Q: What does vdW-DF-C09 give for cubic CrMn<sub>2</sub>Fe (Fm-3m) (remark: doubtful)?
A: The calculated band gap is 0.00 eV.

Task: estimate the LDA result for cubic TiCo<sub>7</sub> (Fm-3m) (-0.75% biaxial strain parallel to (001)).
Answer: atomic volume 10.3 Å³/atom